First-principles data

silver bismuth diselenide (P$\bar{3}$m1, No. 164) by r2SCAN -> r2SCAN gap without the coupling 0.63 eV
SnCs$_{3}$PSe$_{7}$ (P$\bar{1}$, No. 2) by r2SCAN -> r2SCAN gap without the coupling 1.88 eV [observed: band gap 2.09 eV (triclinic)]
Bi$_{3}$AsO$_{7}$ (C222$_{1}$, No. 20) by r2SCAN -> r2SCAN gap without the coupling 2.18 eV
AuCdCsTe$_{2}$ (Cmme, No. 67) by r2SCAN -> r2SCAN gap without the coupling 2.17 eV
PbTlBr$_{2}$Cl (Cmcm, No. 63) by r2SCAN -> r2SCAN gap without the coupling 3.01 eV
scandium sesquitelluride (P2$_{1}$/m, No. 11) by r2SCAN -> r2SCAN gap without the coupling 0.48 eV
Ca2MgAl2Si3O12 (P1) by r2SCAN -> r2SCAN gap without the coupling 5.86 eV
CaTlNaCl$_{6}$ (P$\bar{3}$1c, No. 163) by r2SCAN -> r2SCAN gap without the coupling 2.82 eV
KAsBr$_{4}$ (C2/c, No. 15) by r2SCAN -> r2SCAN gap without the coupling 3.02 eV
K$_{3}$I$_{2}$Br (P$\bar{3}$m1, No. 164) by r2SCAN -> r2SCAN gap without the coupling 4.55 eV
Re$_{2}$CaBa$_{2}$N$_{6}$ (C2/m, No. 12) by r2SCAN -> r2SCAN gap without the coupling 2.00 eV
C$_{10}$H$_{12}$Cl$_{2}$N$_{4}$O$_{2}$Zn (P$\bar{1}$, No. 2) by r2SCAN -> r2SCAN gap without the coupling 3.24 eV